Simulation summary

r2SCAN run on BaSrZrSnO6 (space group I4/mmm) finished: electron band mass = 0.33 m₀
r2SCAN+D3(BJ) run on triclinic Sn3Se4S2 (space group No. 2), 2D form, N = 2 layers (remark: doubtful) finished: electron band mass = 0.34 m₀